We ran r2SCAN+SOC on Cu₃CdO₄ [Pm, No. 6] (at a pressure of 10 GPa) and found that its electronic DOS g(EF) is 0.528 states/eV per atom. When manganese telluride [P6₃/mmc, No. 194] (at a pressure of 16 GPa) is calculated with DFT-PBE (remark: doubtful: a missing or small moment may come from starting with too little spin, or none), the electronic DOS g(EF) is 0.818 states/eV per atom and the Fermi velocity averaged over the Fermi surface is 3.566 10⁵ m/s. We ran rev-vdW-DF2 on WC₂ [P6₂22, No. 180] (remark: doubtful) and found that its electronic DOS g(EF) is 0.324 states/eV per atom. We ran PBE+D3(BJ) on HfSeTe [C2/m, No. 12] (ε_[010] = -0.5%, uniaxial) and found that its electronic DOS g(EF) is 0.148 states/eV per atom, its elastic strain energy is 0.183 meV atom⁻¹ and its uniaxial stress (tension positive) is -0.378 GPa. Measurements on Mo (Im-3m) find a shear modulus of 122 GPa (298 K), a Young's modulus of 324 GPa (bcc, 298 K), a C11 of 464.7 GPa (bcc, single crystal, listed beside 0 K calculations) and a C12 of 172.4 GPa (single crystal, 298 K, adiabatic). When molybdenum is calculated with DFT-PBE, the electronic DOS g(EF) is 0.603 states/eV per atom, the Fermi velocity averaged over the Fermi surface is 7.951 10⁵ m/s, the isotropic shear modulus μ (Hill approximation) is 120.2 GPa, the polycrystalline Young's modulus (Hill) is 312.4 GPa, the elastic tensor component C11 is 462.5 GPa and the elastic tensor component C12 is 157.7 GPa. When PbZrS [P4/nmm, No. 129] (at a pressure of 1.5 GPa) is calculated with DFT (LDA) (remark: doubtful), the electronic DOS g(EF) is 0.378 states/eV per atom. When Ga₂Ca [P6/mmm, No. 191] is calculated with DFT-PBE, the electronic DOS g(EF) is 0.422 states/eV per atom and the Fermi velocity averaged over the Fermi surface is 7.323 10⁵ m/s. When simple cubic antimony (at a pressure of 1 GPa) is calculated with RPBE, the electronic DOS g(EF) is 0.491 states/eV per atom and the Fermi velocity averaged over the Fermi surface is 15.89 10⁵ m/s. We ran revTPSS on WReO6 [P4/mmm] and found that its electronic DOS g(EF) is 0.165 states/eV per atom. When RuPbO₃ [Pm3̄m, No. 221] is calculated with DFT-PBE, the electronic DOS g(EF) is 0.455 states/eV per atom, the spin polarization P close to the Fermi level is -12.87 %, the isotropic shear modulus μ (Hill approximation) is 60.91 GPa, the polycrystalline Young's modulus (Hill) is 162.4 GPa, the elastic tensor component C11 is 246.8 GPa and the elastic tensor component C12 is 119.9 GPa. We ran DFT (r2SCAN) on MoV₂TaCN₃ [P3m1, No. 156] (under biaxial strain of -2.4% in the (0001) plane) and found that its electronic DOS g(EF) is 0.270 states/eV per atom, its elastic strain energy is 25.87 meV atom⁻¹ and its avg. in-plane stress (+ = tension) is -18.63 GPa. When half-Heusler AuLiSb is calculated with DFT-PBE, the electronic DOS g(EF) is 0.435 states/eV per atom and the Fermi velocity averaged over the Fermi surface is 7.886 10⁵ m/s. We ran DFT (LDA) on CoBN₂ [P6̄m2, No. 187] (with the lattice vectors of FeBN₂) (remark: doubtful: it relaxed to a cell whose proportions differ from the given one's by over 8%) and found that its electronic DOS g(EF) is 0.391 states/eV per atom and its Fermi velocity averaged over the Fermi surface is 5.635 10⁵ m/s. We ran DFT (LDA) on ZnMnTe₂ [R3m, No. 160] (remark: not the ground state; doubtful) and found that its electronic DOS g(EF) is 0.444 states/eV per atom. When Sn₂Cu₃V₃ [P6̄m2, No. 187] (with the lattice vectors of Mn₃Cu₃Sn₂) is calculated with DFT-PBE, the electronic DOS g(EF) is 0.797 states/eV per atom. We ran DFT-PBE on NbTa₂P₃ [P6̄2m, No. 189] (at a pressure of 4 GPa) and found that its electronic DOS g(EF) is 0.369 states/eV per atom. We ran DFT-PBEsol on HgMoTa₂ [Fm3̄m, No. 225] (at a pressure of 4 GPa) (remark: doubtful) and found that its electronic DOS g(EF) is 0.255 states/eV per atom and its Fermi velocity averaged over the Fermi surface is 2.422 10⁵ m/s. When Pb₂CoMnY₂ [P4̄m2, No. 115] is calculated with DFT-PBE, the electronic DOS g(EF) is 0.703 states/eV per atom, the spin polarization P close to the Fermi level is 25.20 % and the highest spin magnetic moment among all atomic sites is 3.393 Bohr magnetons. As measured, Ag (Fm-3m) has a shear modulus of 27 GPa, a Young's modulus of 75.8 GPa (fcc), a C11 of 124 GPa (fcc, 298 K) and a C12 of 93 GPa (single crystal, 300 K). We ran DFT-PBEsol on silver and found that its electronic DOS g(EF) is 0.264 states/eV per atom, its Fermi velocity averaged over the Fermi surface is 14.22 10⁵ m/s, its isotropic shear modulus μ (Hill approximation) is 35.03 GPa, its polycrystalline Young's modulus (Hill) is 95.71 GPa, its elastic tensor component C11 is 143.9 GPa and its elastic tensor component C12 is 106.7 GPa. We ran WC on Ni2PdSn [Fm-3m] and found that its electronic DOS g(EF) is 0.619 states/eV per atom and its Fermi velocity averaged over the Fermi surface is 5.575 10⁵ m/s. We ran TPSS on Au3Pd3Sn2 [Pm] and found that its electronic DOS g(EF) is 0.410 states/eV per atom. We ran DFT (r2SCAN) on Co₄Ni₄CN [P4/mmm, No. 123] and found that its electronic DOS g(EF) is 0.882 states/eV per atom, its spin polarization P close to the Fermi level is -74.64 % and its highest spin magnetic moment among all atomic sites is 2.082 Bohr magnetons. When CuNiV [Imm2, No. 44] (ε_[001] = +1.5%, uniaxial) is calculated with DFT-PBEsol, the electronic DOS g(EF) is 0.689 states/eV per atom, the Fermi velocity averaged over the Fermi surface is 3.423 10⁵ m/s, the elastic strain energy is 1.971 meV atom⁻¹ and the uniaxial stress (tension positive) is 3.655 GPa. When Ni₂CoMgC [P4/mmm, No. 123] is calculated with DFT (LDA), the electronic DOS g(EF) is 0.673 states/eV per atom.